{"compound": "gaseous Co(OMe)", "system": "name: methoxocobalt", "method": "ωB97M-V without VV10//ωB97X-D3(BJ)", "remark": "a ground state's spin is unsure; spin-contaminated", "μ_tot [D]": 2.91}
{"compound": "Sn(NEtMe)4 adsorbed on bare Cu(111)", "system": "coverage 0.67 per nm², intact", "method": "r2SCAN+rVV10", "remark": "partly dissociated, with a bond stretched by over 18%; at best metastable, as a reacted form is lower in r2SCAN+rVV10", "distortion energy of the surface on adsorption [eV]": 0.31, "energy cost of distorting the adsorbate from its free geometry to its adsorbed geometry [eV]": 3.02, "interaction energy of adsorbate and substrate frozen in their adsorbed geometries [eV]": -5.56, "non-local van der Waals contribution to the adsorption energy [eV]": -1.35}
{"compound": "non-crystalline Ta2O5 with 4.7 surface OH groups per square nanometer", "system": "reaction MoCl5 → MoCl4* + Cl* at a full inhibitor layer of (dimethylamino)trimethylsilane (bound by SiMe3(NMe2) + H* → SiC3H9* + C2H7N; 3.9 per nm²), less one molecule per cell,, 1.27 nm² cell, gas at 10 Pa", "method": "transition-state theory on optB88-vdW//r2SCAN+rVV10", "remark": "not checked against measurements; a higher saddle may lie on the way; an unconfirmed saddle; one patch of a glass that a learned potential made; the slab has a lower form; with estimated vibrations", "Arrhenius Ea of the reaction from the adsorbed state at 400 °C [eV]": 0.78, "log10(k/s⁻¹) from the adsorbed state at 400 °C": 7.0, "log10(r_fwd / s⁻¹) per site at 400 °C, reverse reaction neglected": -1.5}
{"compound": "H-capped Si(100)-(2×1) dimer surface, one H per dimer atom, after Br substitution of 5.1 H per square nanometre", "system": "reaction H(surface) + HBr(g) → Br(surface) + H2(g), 1.18 nm² cell", "method": "r2SCAN+rVV10", "remark": "this method missed its lab check on metals", "integral reaction energy at this coverage, averaged from zero coverage [eV]": -0.89, "mean ΔE_rxn from 3.4 nm⁻² up to this coverage [eV]": -0.83}
{"compound": "CHCHC(a) → CHC(a) + CH(a) on the ruthenium (10-15) surface", "method": "rev-vdW-DF2", "remark": "not checked against measurements", "surface reaction energy ΔE, each adsorbate in its own cell [eV]": -0.38}
{"compound": "gas-phase dissociation Zn(OiPr)2 → Zn(OiPr) + OiPr", "method": "ωB97M-V//ωB97X-D3(BJ)", "remark": "not checked against measurements", "bond dissociation energy at 0 K [eV]": 3.65}
{"compound": "the reaction CH3N(CH2)CH2* → CH3NCH2* + CH2* on Al/Sc-terminated Al3Sc(111)", "method": "RPBE//rev-vdW-DF2", "remark": "not checked against measurements", "surface reaction energy ΔE, each adsorbate in its own cell [eV]": -0.74}
{"compound": "β-Si3N4", "space_group": "P63/m", "system": "Nb on Si's site, net spin 0 μB at charge +1 and 1 μB at charge 0", "method": "DFT-HSE06", "remark": "such barriers missed their lab check, and real ones can be far lower", "Eb (Marcus), electron capture, q = +1 [eV]": 2.18, "classical activation energy for hole capture at charge 0, from the CC diagram [eV]": 1.27, "Marcus barrier for valence-band hole capture by the 0 charge state [eV]": 1.18}
{"compound": "Al-terminated θ-CuAl2(101) with a flat, clean surface", "system": "cut with its top layer 0.34 Å above the next (Cu) layer, primitive surface cell", "method": "PBEsol + Boltzmann transport", "remark": "the same calculation in r2SCAN missed its lab check on pure metals", "diffusivity of surface scattering, 1 - p (0 if perfectly specular)": 0.959, "thickness-normalized surface resistivity contribution, Δρ·t per surface, thick film, current-direction average [μΩ cm nm]": 13.93, "(ρ − ρ_bulk)·d per surface of a thick film, current parallel to [010] [μΩ cm nm]": 14.37, "(ρ − ρ_bulk)·d per surface of a thick film, current parallel to [10-1] [μΩ cm nm]": 13.50, "pre-relaxation diffuseness 1 - p of electron scattering (0 if perfectly specular)": 0.983, "resistivity size-effect coefficient per surface, Δρ × t, thick-film limit, diffuse limit (p = 0) [μΩ cm nm]": 14.53}
{"compound": "two-atom system of uncharged He and Li in free space", "system": "lowest electronic state found, spin-unrestricted", "method": "scalar-relativistic r2SCAN", "⟨S²⟩ at 1.2 Å": 0.75, "⟨S²⟩ at 1.3 Å": 0.75, "⟨S²⟩ at 1.4 Å": 0.75, "⟨S²⟩ at 1.5 Å": 0.75, "⟨S²⟩ at 1.6 Å": 0.75, "⟨S²⟩ at 1.8 Å": 0.75}
{"compound": "gas-phase formation of Pt(CH2CHCH2)Cl and Al(CH2CHCH2)Cl2 from Pt(CH2CHCH2)2 and AlCl3 via ligand exchange", "method": "r2SCAN-D4//ωB97X-D3(BJ)", "remark": "not checked against measurements", "singlet TS enthalpy at 298 K with respect to the isolated reactants (step 1 of 2) [kJ/mol]": -39.4}
{"compound": "scandium digermanide (ScGe2)", "space_group": "Cmcm", "method": "PBEsol + Boltzmann transport", "remark": "the same calculation in r2SCAN missed its lab check", "electrical resistivity due to phonon scattering at 373 K, current along a [μΩ-cm]": 22.3, "electron-phonon resistivity at 373 K along [010] [μΩ-cm]": 29.5, "electrical resistivity due to phonon scattering at 373 K, current along c [μΩ-cm]": 14.9, "average electrical resistivity over crystal directions at 373 K, phonon scattering only [μΩ-cm]": 20.6}
{"compound": "a free-standing (001) film of 6 cation layers cut from polar orthorhombic (Pca21) ZrO2", "system": "polar axis c, with 2 × (O added as a peroxide) on each face per 27 Å² cell, faces named by its polarization as cut", "method": "r2SCAN+rVV10", "remark": "not checked against measurements; the film left that phase as it relaxed, and what it became depends on the search", "bulk-referenced out-of-plane strain between cation planes 1 and 2 (labeled from the face with positive bound polarization charge) [%]": 4.0, "bulk-referenced out-of-plane strain between cation planes 2 and 3 (labeled from the face with positive bound polarization charge) [%]": 4.4, "bulk-referenced out-of-plane strain between cation planes 3 and 4 (labeled from the face with positive bound polarization charge) [%]": 4.2, "bulk-referenced out-of-plane strain between cation planes 4 and 5 (labeled from the face with positive bound polarization charge) [%]": 4.4, "bulk-referenced out-of-plane strain between cation planes 5 and 6 (labeled from the face with positive bound polarization charge) [%]": 4.0}
{"compound": "gas-phase reaction Si5H12 + NH3 → Si(SiH3)3(NH2) + SiH4", "method": "PBE0-D3(BJ)", "remark": "not checked against measurements; the barrier from the reactants' complex may be much higher", "enthalpy of activation at 298 K (one step, relative to separated reactants) [kJ/mol]": 151.5, "entropic term ΔS‡ of the one-step barrier at 298 K and 1 bar, measured from separated reactants [J/(mol K)]": -133}
{"compound": "B19 WIr", "space_group": "Pmma", "system": "(011) top surface, current in that plane and perpendicular to [100], single crystal with fully diffuse surfaces", "method": "r2SCAN + a Boltzmann size-effect model", "remark": "not checked against measurements; its bulk resistivity comes from a calculation that missed its lab check", "thin-film resistivity at 295 K and 5 nm thickness [μΩ-cm]": 20.2, "thin-film resistivity at 295 K and 10 nm thickness [μΩ-cm]": 16.0, "thin-film resistivity at 295 K and 20 nm thickness [μΩ-cm]": 13.7}
{"compound": "electron-induced heterolytic cleavage SiH3(CF3) → SiH2(CF3)⁺ + H⁻ with isomerization of the cation in the gas phase", "method": "r2SCAN-D4//ωB97X-D3(BJ)", "remark": "not checked against measurements", "thermochemical reaction threshold ΔE(0 K) [eV]": 9.92}
{"compound": "Ta(110) with a terrace Cl coverage of 4.9 nm⁻²", "system": "etch step *TaCl4 + *Cl → TaCl5(g) (the Ta is an adatom, and takes Cl from the terrace), 1.23 nm² cell", "method": "r2SCAN+rVV10", "remark": "not checked against measurements; its electronic state is in doubt", "reaction energy to the adsorbed product in its lowest form found [eV]": 0.82, "E_des (from the most stable adsorbed form found) [eV]": 4.51}
{"compound": "bare Mo(110)", "system": "C atom (in C11H13Hf; bonded to 2 C and Hf, and to 2 Mo of the surface) of reacted HfCp2Me2 (split into C11H13Hf (on Mo) and CH3 (on Mo)), coverage 0.89 per nm²", "method": "PBEsol ΔSCF on r2SCAN+rVV10 geometries", "remark": "not checked against measurements; other products may be lower", "core-level C 1s binding-energy shift (relative to C bonded to H, 2 C and Hf in gaseous HfCp2Me2, after adding the adsorbate-free surface's work function) [eV]": -1.10}
{"compound": "gaseous chlorodimethylaluminium (AlMe2Cl)", "system": "C atom (bonded to 3 H and Al; one of 2 alike), isolated molecule", "method": "r2SCAN+rVV10", "C–H bond length [Å]": 1.09, "C–Al bond length [Å]": 1.94}
{"compound": "two-atom system of uncharged Rb and I in free space", "system": "lowest electronic state found, relative to the separate atoms", "method": "scalar-relativistic PBE0", "remark": "not checked against measurements", "interaction potential at an internuclear distance of 0.3 Å [eV]": 11396.8, "interaction potential at an internuclear distance of 0.35 Å [eV]": 7805.6, "interaction potential at an internuclear distance of 0.4 Å [eV]": 5384.6, "interaction potential at an internuclear distance of 0.45 Å [eV]": 3828.5, "interaction potential at an internuclear distance of 0.5 Å [eV]": 2823.0, "interaction potential at an internuclear distance of 0.6 Å [eV]": 1645.6}
{"compound": "In-Ga-Zn oxide (amorphous, 1:1:2 metal atomic ratio)", "system": "O atom (bonded to 1 In, 1 Ga and 1 Zn at 1.86 to 2.10 Å), defect-free, quenched sample 3", "method": "HSE06 on r2SCAN geometries", "remark": "such values missed their lab check; a learned potential made the glass", "¹⁷O quadrupole coupling constant (C_Q) [MHz]": 4.92}
{"compound": "Si–C bond cleavage in Si(OH)3-CH2SiH3 (SiC or SiCO cluster model) via acid hydrolysis with H3O⁺ in water", "system": "4 further explicit waters, etchant at 1 mol/L, direct path with no adduct", "method": "ωB97M-V/C-PCM//B3LYP-D4", "remark": "this method missed its lab check; the change with temperature is unreliable; probably too high, as the hydronium must stay beside the bond", "log10 of the per-bond transition state theory rate in s⁻¹ at 80 °C in 1 M etchant": -12.0, "log10 of the per-bond transition state theory rate in s⁻¹ at 160 °C in 1 M etchant": -9.3}
{"compound": "GeH(GeH3)F-GeH3 + HF reaction in water (Ge-Ge cleavage, Ge cluster model)", "system": "3 further explicit waters, etchant at 1 mol/L, associative path", "method": "ωB97M-V/C-PCM//B3LYP-D4", "remark": "this method missed its lab check; in ωB97M-V/SMD it lies below a neighboring minimum, so is no barrier from that side", "ΔG‡(TS1) relative to separated reactants (Ge–F formation + 2 H transfers, 25 °C) [kJ/mol]": 52.2, "Gibbs free energy of TS2 (Ge–Ge bond cleavage) relative to the separated reactants at 25 °C [kJ/mol]": 162.0, "ΔG‡ of TS3 (step with 2 H transfers) with respect to the separated reactants at 25 °C [kJ/mol]": 162.9}
{"compound": "HBr-treated amorphous InGaZnO4 (bare before treatment, 1.7 HBr/nm² adsorbed)", "system": "1.16 nm² cell", "method": "r2SCAN+rVV10", "remark": "a rebuilt layer, which a real surface needn't reach; one patch of a glass that a learned potential made", "vacuum-referenced VBM of the slab's upper half [eV]": -7.15, "lowest empty level of the top half of the slab, measured from vacuum [eV]": -5.40}
{"compound": "oxidative attack of H2SO5 on the Si–Ge bond of the SiH2(GeH3)–GeH3 cluster model of SiGe in water", "system": "3 further explicit waters, etchant at 1 mol/L, its parts already together, one-step oxidation", "method": "ωB97M-V/C-PCM//B3LYP-D4", "remark": "this method missed its lab check", "free energy of the pre-reaction complex with respect to the isolated reactants at 25 °C [kJ/mol]": 39.6, "Gibbs energy of the transition state relative to the separated reactants (Si-O forms, Ge-O forms, Si-Ge breaks, O-O breaks and 2 H transfers, 25 °C) [kJ/mol]": 149.3, "relative Gibbs energy of the post-reaction complex (25 °C, separated reactants as zero) [kJ/mol]": -417.2}
{"compound": "Hf2=O• dangling bond near the a-HfO2/1L MoS2 interface", "system": "1.2 Å into the amorphous HfO2 from interface 1", "method": "HSE06+D3(BJ)", "remark": "one site in one model; a metastable level; the glass itself may hold the carrier; this method missed its lab check; includes rebonding", "vertical level above valence band of monolayer MoS2 (charge 0 to -1) [eV]": 1.74, "Franck-Condon shift in the final state of the 0 → -1 charge transition [eV]": 1.68, "ΔQ = (Σ mi ΔR_i²)^½ between charge states 0 and -1 [amu^½ Å]": 10.4}
{"compound": "a regular Al-O bond near the interface of Al2O3 on As-terminated In0.5Ga0.5As(001)", "system": "1.0 Å into the amorphous Al2O3 from interface 1, the upper As-terminated (001) face of In0.5Ga0.5As against Al2O3, total charge 0, reaction: Al-O + H2 → Al-H + H-O", "method": "DFT-r2SCAN", "remark": "one path at one site in one model; the bonds that change differ from those named; not checked against measurements", "forward activation energy [eV]": 2.21, "reverse energy barrier [eV]": 0.28, "reaction energy ΔEr (EFS − EIS) [eV]": 1.94}
{"compound": "NH2O⁻-induced splitting of the Si–N bond of the water-solvated silicon nitride cluster Si(NHSiH3)2F-NHSiH3", "system": "3 further explicit waters, etchant at 1 mol/L, associative path", "method": "ωB97M-V/C-PCM//B3LYP-D4", "remark": "this method missed its lab check; the change with temperature is unreliable; ωB97M-V's Si-N barriers are far below those from measured etch rates", "log10 of the per-bond transition state theory rate in s⁻¹ at 80 °C in 1 M etchant": 4.2}
{"compound": "gas-phase electron-impact dissociative ionization Rh(CO)(PF3) + e⁻ → PF3⁺ + Rh(CO) + 2e⁻", "method": "r2SCAN-D4//ωB97X-D3(BJ)", "remark": "not checked against measurements", "thermochemical reaction threshold ΔE(0 K) [eV]": 12.85}
{"compound": "reaction Ni(PF3)4(g) + SiH3N(CH3)2(g) → NiSi(s) + 4 PF3(g) + CH3NCH2(g) + 2 H2(g)", "method": "ωB97M-V with measured sublimation enthalpies and rev-vdW-DF2's formation energy of the solid", "remark": "this method missed its lab check", "ΔrH(298 K) [eV]": 1.27}
{"compound": "rhombohedral InGaZnO4 (R3m) with Sn substituting for 25% of the In (3.1×10²¹ dopants per cm³)", "system": "crystal with Ga and Zn in separate layers, periodic array of neutral dopants, at the undoped r2SCAN lattice, no spin-orbit coupling", "method": "TASK on r2SCAN geometries", "remark": "not checked against measurements", "ΔE_VBM (doped minus undoped, host cores aligned) [eV]": 0.010, "band-unfolding weight of the VBM state [%]": 99, "VBM weight on Sn [%]": 0.0, "host-core-aligned shift of the conduction band minimum (CBM) with doping [eV]": -0.379, "unfolded spectral weight of the conduction band minimum [%]": 95, "projection of the CBM state onto Sn [%]": 9.8}
{"compound": "gaseous ZrOI2", "system": "name: diiodooxozirconium", "method": "B2GP-PLYP-D3(BJ)//ωB97X-D3(BJ)", "remark": "not checked against measurements", "vertical ionization energy [eV]": 9.78, "adiabatic ionisation potential (AIP) [eV]": 9.11, "adiabatic electron affinity [eV]": 2.22}